DFT results

optB88-vdW//rev-vdW-DF2 gives the reaction Ni(CH3C(O)CHC(CH2)O)(acac)* → Ni(acac)* + CH3C(O)CHC(CH2)O* on Al-terminated NiAl(100) (acac: acetylacetonate) (remark: the same calculation in rev-vdW-DF2 missed its lab check; the barrier may be far too high, as the path may not begin at the reactant's lowest pose) an ETS − EIS, with the adsorbed reactant as initial state of 0.77 eV.
hybrid DFT (HSE06) gives O_i in a-In-Ga-Zn-O (In:Ga:Zn = 1:1:2) (at a site where it rests at charge 0 as a peroxide ion, with O bonded to Ga at 1.93 Å, Zn at 2.04 Å, and O bonded to Ga at 1.89 Å, Zn at 1.97 Å, Fermi level at the conduction band minimum, against ½O2) (remark: a learned potential made the glass; not checked against measurements, and a related check on crystals missed; a single hole may be bound too weakly; one site in one model) a ΔEf (charge -1) of -0.12 eV.
r²SCAN on r²SCAN+rVV10 geometries predicts that an F atom (bonded to Ta, and to Al of the surface; one of 3 alike) of intact adsorbed TaF5 on clean α-Al2O3(0001) surface (coverage 0.73 per nm²) has a ground-state q_Bader(F) of -0.79 e, a final-state Bader charge of F, including the core-hole charge of -0.02 e, a number of electrons gained by the adsorbate on core-hole formation from Bader analysis, which overestimates the charge transfer of 0.22 and an initial-state ΔBE(F 1s) range across like atoms (max − min) of 0.36 eV.
ωB97X-D3(BJ) predicts that the transition state of the gas-phase ligand exchange Rh(Me-amd)(CO)2 + AlCl3 → RhCl(CO)2 + Al(Me-amd)Cl2 (singlet path, step 2 of 2; Me-amd: N,N'-dimethylacetamidinate) has a r(Al–N) for the bond made in the reaction of 1.94 Å and a Mayer bond order of the new Al–N bond made by the reaction of 1.33.
PBEsol on r²SCAN geometries predicts that Ta_i in amorphous Ti38B25N37 (relaxed from the largest voids, mean over sites) (remark: the same calculation in r2SCAN missed its lab check; a learned potential made the glass; the glass settled further at some sites; single hops understate the barrier to diffusion) has an activation energy of the lowest-barrier elementary jump of 2.57 eV and a transition-state solution energy for the easiest hop, relative to bulk tantalum of 1.81 eV.
DFT (r2SCAN) gives an O atom (bonded to 3 Ga; to 1 In and 3 Ga without the defect; 3.64 Å from the defect) at an O vacancy (charge 0; the missing O was bonded to 1 In and 2 Ga; nearest metals In at 1.4 Å, Ga at 1.5 Å, Ga at 2.5 Å, In at 3.4 Å and Ga at 3.6 Å) in amorphous In-Ga oxide (In:Ga = 1:5) (remark: not checked against measurements; a learned potential made the glass; with the core hole its sign may differ) an initial-state O 1s core-level binding energy shift relative to the O average in the defect-free film of 0.40 eV and an initial-state chemical shift of the O 1s XPS binding energy from the same atom's defect-free value of -0.19 eV.
hybrid DFT (HSE06) predicts that the Ta_Hf-In_Hf associate in monoclinic hafnium oxide (charge +1, spin 1/2, about C1 symmetry, nucleus: O with 2 Hf at 2.14 to 2.23 Å and 1 In at 2.20 Å, with the most spin) has a ¹⁷O principal hyperfine coupling constant (smallest in magnitude) of 76.3 MHz, a ¹⁷O principal hyperfine coupling constant (middle by magnitude) of 77.6 MHz, a ¹⁷O A-tensor eigenvalue of largest magnitude of -295 MHz and a core spin-polarisation contribution to A_iso(¹⁷O) of 105 MHz.
ωB97M-V/SMD//B3LYP-D4 gives the first intermediate in the aqueous cleavage of the Si-O bond of SiF3-OSi(OH)3 (a cluster model of SiO2) by H3PO4 (no further explicit waters, etchant at 1 mol/L, associative path; at this point: adduct) a Wiberg bond index of the Si–O bond to the leaving group of 0.69, a partial charge on the central Si from IAO population analysis of 2.04 e and a charge of the departing O atom in the intrinsic atomic orbital basis of -1.02 e.
DFT (PBEsol) gives the band of the umbrella of CH3 bonded to Ga (one mode per cell) at the reacting site after the step GaMe3 → GaMe2* + Me* on clean Mo(110) surface (1.1 nm² cell) (remark: such values missed their lab check in r2SCAN+rVV10; the product may have lower forms) a harmonic vibrational wavenumber ν̃ of 1133 1/cm.
RPBE predicts that a single Ga adatom on Pt(100) (remark: the same calculation in r2SCAN+rVV10 missed its lab check on metal adatoms) has an adsorption energy referenced to the isolated gas-phase atom (negative if bound) of -4.354 eV.
ωB97M-V/SMD//B3LYP-D4 gives aqueous Si–Si hydrolysis of the silicon model cluster Si(OH)3–SiH(SiH3)2 (3 further explicit waters, in pure water, associative path) (remark: this method missed its lab check) an electronic energy change on forming the reactant complex from the isolated reactants of -46.4 kJ/mol, an electronic energy of the first saddle point (Si–O bond formation) measured from the separated reactants of -1.3 kJ/mol, an electronic energy of the first intermediate (adduct) relative to the separated reactants of -8.1 kJ/mol, a ΔE_TS2 vs. isolated reactants, Si-Si scission + H transfer of 25.5 kJ/mol, an electronic energy of IM2 (bond cleaved, new group attached to the centre) with respect to the isolated reactants of -4.0 kJ/mol and a TS3 electronic energy (H transfer, vs. free reactants) of 3.9 kJ/mol.
DFT (r2SCAN) predicts that the P_Ge-C_Ge associate in diamond-cubic germanium [No. 227] (net spin 1 μB at charge 0 and 0 μB at charge -1) (remark: the pair isn't bound at some charges; from an extrapolated curve; such barriers missed their lab check, and real ones can be far lower) has a classical barrier to hole trapping by the defect in charge state -1, from configuration-coordinate curves of 0.20 eV.
DFT (r2SCAN) predicts that a substitutional chlorine impurity (Cl_O) in amorphous In-Ga-Zn-O of composition In:Ga:Zn = 3:2:1 (at an O site originally bonded to Ga at 1.97 Å, In at 2.12 Å, In at 2.19 Å, In at 2.22 Å) (remark: a learned potential made the glass; not checked against measurements; one site in one model) has a Fermi level, counted upwards from the conduction band minimum, at which the ion takes two electrons and parts into a neutral O vacancy and a distant ion (charge +1) of 0.45 eV.
r²SCAN+rVV10//rev-vdW-DF2 gives the reaction HfH(NH2)CpCl* → HfH(NH2)(Cp)* + Cl* on Hf/N-terminated HfN(100) (remark: the same calculation in rev-vdW-DF2 missed its lab check) an ETS − EIS, with the adsorbed reactant as initial state of 0.38 eV.
PBEsol on r²SCAN geometries predicts that the Zn_i defect in Ti3SiC2 (titanium silicon carbide) [No. 194] (remark: not checked against measurements) has a dissolution energy of Zn, referenced to bulk Zn of 1.28 eV.
r²SCAN ΔSCF on HSE06 geometries gives an In atom (bonded to 1 N at 2.12 Å and 5 O at 2.17 to 2.45 Å; bonded to the added N; 1.0 Å into the amorphous InGaZnO4 from the interface) at an O vacancy with added N (charge -1; 0.1 Å into the amorphous InGaZnO4 from the interface) in a stack of non-crystalline Al2O3 layer over a non-crystalline InGaZnO4 underlayer (remark: atoms' shifts narrowly missed their lab check; one small model of the interface; includes a wider rearrangement of the stack) an In 3d BE shift (reference: mean peak position inside the amorphous InGaZnO4, defect absent) of -0.60 eV.
ωB97M-V//PBE0-D3(BJ) gives the gas-phase reaction [Ga(SiH3)3]2 → 2 Ga(SiH3)3 (remark: not checked against measurements) a ΔG_rxn at 298 K and 1 bar of 31 kJ/mol, a ΔG_rxn at 500 K and 1 bar of -9 kJ/mol and a ΔG_rxn at 700 K and 1 bar of -48 kJ/mol.
HSE06 on r²SCAN geometries predicts that a Zn atom (bonded to 3 O and 1 H; to 4 O without the defect; 1.84 Å from the defect) at an O vacancy holding one H (charge +1; as H on metal; the missing O was bonded to 2 Ga and 1 Zn; nearest metals Ga at 1.8 Å, Zn at 2.0 Å, Ga at 3.1 Å, Ga at 3.5 Å and Zn at 3.6 Å) in gallium zinc oxide (amorphous, 1 Ga per 1 Zn) (remark: such values missed their lab check; a learned potential made the glass) has an electric quadrupole interaction constant C_Q(⁶⁷Zn) of 22.9 MHz.
transition-state theory on PBEsol with r²SCAN+rVV10's prefactor predicts that a single Si adatom on Ag(110) (remark: the same calculation in r2SCAN+rVV10 missed its lab check on barriers; the prefactor is assumed, and may be tenfold off) has a single-path rate of place exchange between adatom and surface atom at 25 °C of 2.9e+07 s⁻¹, a single-path rate of place exchange between adatom and surface atom at 100 °C of 3.1e+08 s⁻¹, a single-path rate of place exchange between adatom and surface atom at 250 °C of 4.5e+09 s⁻¹ and a single-path rate of place exchange between adatom and surface atom at 400 °C of 2e+10 s⁻¹.
hybrid DFT (HSE06) predicts that H interstitial near the o-HfO2(100)/a-SiO2 interface (6.4 Å into the amorphous SiO2 from interface 1, bonded to 1 O at charge +1, bonded to 1 Si at charge -1) (remark: one site in one model; the H stays a proton, with its electrons on the stack's own atoms; its depth differs with its charge; this method missed its lab check) has an effective correlation energy U (negative for negative-U behavior), charge state 0 of -0.99 eV.
DD-r²SCAN gives the Mg_B-C_N associate in zinc-blende boron nitride (in its lowest form at each charge) (remark: not checked against measurements) a relaxation volume in charge state 0 of 10.8 Å^3, a dE_f/dε for biaxial strain in the (001) plane, tension positive, q = 0 of -434 meV/%, a dE_f/dε for uniaxial stress ∥ [110] (ε > 0 in tension, q = 0, min. over orientations) of -252 meV/% and a strain derivative of the defect formation energy for uniaxial stress along [110] (tensile strain positive), charge state 0, maximum over defect orientations of -186 meV/%.
LDA on PBEsol geometries gives Mo45Si30C25 (amorphous) (melt-quenched) (remark: some light atoms bonded to each other; a learned potential made the glass) a DOS at the Fermi level of 0.48 states/(eV atom).
DD-r²SCAN predicts that the Be_Ga-As_N associate in wurtzite gallium nitride [No. 186] (in its lowest form at each charge) (remark: not checked against measurements) has a charge-state +1 relaxation volume, Fermi level pinned to the valence band edge of 8.8 Å^3, a relaxation volume of the defect with charge +1, electron chemical potential at the CBM of 14.9 Å^3, a strain derivative of the defect formation energy, dE_f/dε, for biaxial tension in the (001) plane, q = +1, EF at the VBM of -121 meV/%, a strain sensitivity of the defect formation energy under [100] uniaxial tensile stress, signed minimum over orientations (q = +1, Fermi level at VBM) of -140 meV/% and an upper limit over orientations of the formation energy vs. tensile strain slope, uniaxial stress along [100], charge +1, Fermi energy at the valence band edge of 83 meV/%.
ωB97M(2) with measured sublimation enthalpies predicts that the reaction Zn(C2H5)2(g) + 1/2 [CoCl2]2(g) → Co(s) + ZnCl2(g) + C2H4(g) + C2H6(g) (remark: the same calculation in ωB97M-V missed its lab check) has a ΔrH(298 K) of -1.72 eV.